Computed values

sublimation In2(NMe2)4(Me)2(s) → In2(NMe2)4(Me)2(g), molecular crystal (hypothetical), prototype: Ga analogue, space group: P21/c, f.u. per primitive cell: 4, disorder: approximated by an ordered model
functional: r2SCAN+rVV10//rev-vdW-DF2
remark: the same calculation in rev-vdW-DF2 missed its lab check on differences between like compounds; the real compound may be bridged, and far less volatile
static sublimation energy (no vibrations): 122.4 kJ/mol
sublimation enthalpy at 298 K (estimated as the static energy minus 2RT): 117.4 kJ/mol

Pt in #225, interstitial O (O_i) diffusion, at the highest-energy saddle point for 3D diffusion, O coordinated by 4 Pt
functional: r2SCAN
remark: run without spin, though r2SCAN would give the crystal moments
vibrational energy ħω of O in the fixed host (lower of two modes across the path): 50 meV
vibrational energy ħω of O in the fixed host (higher of two modes across the path): 73 meV

InGaZnO4 (R3m) with Sn on 6.25% of the In sites (7.7×10²⁰ cm⁻³), crystal with Ga and Zn in separate layers, periodic array of neutral dopants, at the undoped r2SCAN lattice, no spin-orbit coupling
functional: LAK on r2SCAN geometries
remark: the same calculation in HSE06 missed its lab check
theoretical change in the band gap on doping (between the host-like band edges): -0.076 eV

single Au atom on bicrystalline freestanding monolayer h-BN, 21.8° tilt boundary, 5-7 ring structure with B-B bonds, landing site when arriving from above, periodic 96-atom sheet
functional: HSE06+rVV10 on r2SCAN+rVV10 geometries
remark: the cell has a second, opposite boundary
highest filled level relative to the vacuum (on the atom's side): -5.13 eV
lowest empty level relative to the vacuum (on the atom's side): -3.45 eV

wurtzite GaN with Ca on 6.25% of the cation sites and compensating vacancies on 2.08% of the N sites, stress-free, one quasi-random Ga45Ca3N47 cell
functional: r2SCAN+rVV10
remark: this method missed its lab check
optical permittivity perpendicular to c: 5.68
optical permittivity along c: 5.81

isolated neutral Be–Hf atom pair, collision: head-on, energy: CM frame, electronic state: lowest found
functional: scalar-relativistic CCSD(T)
remark: not checked against measurements; lacks spin-orbit coupling, which matters here
distance of closest approach (at 1 eV): 1.939 Å
distance of closest approach (at 3 eV): 1.685 Å
distance of closest approach (at 10 eV): 1.311 Å
distance of closest approach (at 30 eV): 1.047 Å
distance of closest approach (at 100 eV): 0.792 Å

amorphous Ga-Zn oxide (Ga:Zn = 2:1), Ga atom (bonded to 4 O; 2.32 Å from the defect) at an O vacancy holding one H (charge +1; as H on metal; the missing O was bonded to 3 Ga; nearest metals Ga at 1.8 Å, Ga at 2.0 Å, Ga at 2.3 Å, Ga at 3.3 Å and Zn at 3.4 Å)
functional: HSE06 on r2SCAN geometries
remark: such values missed their lab check; a learned potential made the glass; the sign means little, as η is near 1
quadrupole coupling C_Q of ⁷¹Ga: 27.8 MHz

amorphous Ta2O5 with 4.7×10¹⁴ OH/cm², reaction AcOH → OAc* + H* (by O-H scission; AcOH = acetic acid), 1.27 nm² slab cell, gas phase at 10 Pa
functional: transition-state theory on ωB97M-V//r2SCAN+rVV10
remark: r2SCAN+rVV10 missed its lab check on sticking probabilities; one patch of a glass that a learned potential made; the product can fall back, so it assumes a further step that takes 1 s; the slab has a lower form; with estimated vibrations
log10 of the net rate per site in s⁻¹, ignoring competing reactions (150 °C): -4.5
log10 of the net rate per site in s⁻¹, ignoring competing reactions (250 °C): -3.9
log10 of the net rate per site in s⁻¹, ignoring competing reactions (350 °C): -5.0
log10 of the net rate per site in s⁻¹, ignoring competing reactions (450 °C): -6.4

Pca2₁ ZrO2, (111)-oriented film, 0% biaxial strain
functional: PBEsol
remark: not checked against measurements
mean static permittivity (at fixed strain): 26.3
static permittivity normal to the film (at fixed strain): 26.4
mean optical permittivity: 5.52
static permittivity along the long axis a (at fixed strain): 22.6
static permittivity along b (at fixed strain): 29.0
static permittivity along the polar axis c (at fixed strain): 27.4

Cu2O(100) with 5.6 bridging OH per nm² (a model of copper's native oxide), reaction MoO2Br2 → MoO2Br* + Br* (with one of the surface's OH pulled off it and onto the Mo), 1.43 nm² cell
functional: r2SCAN+rVV10
remark: this method missed its lab check on barriers
transition-state energy (relative to the separated reactants): -1.04 eV

vacancy-compensated Sm-doped Pca2₁ ZrO2, Sm on 6.25% of cation sites and vacancies on 1.56% of O sites, zero pressure, single Zr30Sm2O63 SQS realization, uniform (no nucleation or domain walls) switching through the tetragonal phase
functional: PBEsol
remark: not checked against measurements
switching barrier: 34.1 meV per formula unit
energy of the reversed state relative to the start, with the dopants left in place: 21.5 meV per formula unit
spontaneous polarization (half the charge switched along c): 48.1 μC/cm²

amorphous In-Ga-Zn-O (In:Ga:Zn = 3:1:1), O atom (bonded to 3 In; 2.85 Å from the defect) at an O vacancy holding one H (charge -1; as H on metal; the missing O was bonded to 3 In; nearest metals In at 1.8 Å, In at 1.9 Å, In at 2.1 Å, Ga at 3.5 Å and In at 3.7 Å)
functional: LAK on r2SCAN geometries
remark: such values missed their lab check; a learned potential made the glass; it may ionize in a larger cell; metals trap two of the electrons, and in HSE06 such forms are almost never as stable as charge +1
quadrupole coupling C_Q of ¹⁷O: 4.62 MHz